compound	space group	functional	reflection dip wavelength λ<sub>dip</sub> [nm]	reflectance at the dip minimum [%]
InRu<sub>2</sub>Zr<sub>3</sub>	P4/mmm, #123	r²SCAN	400	47
Al<sub>3</sub>Ba<sub>4</sub>Ge<sub>5</sub>	P-6m2, #187	r²SCAN	690	34